Calculated properties

SnZn4S5 in Imm2, with the lattice vectors of SnZn4Se5 / DFT-HSE06 / wavenumber of the lowest-lying optical phonon at the Brillouin zone centre (negative if imaginary) -118.2 1/cm
NbTiSi in Fmmm / DFT-r2SCAN / formation energy per atom -0.70 eV per atom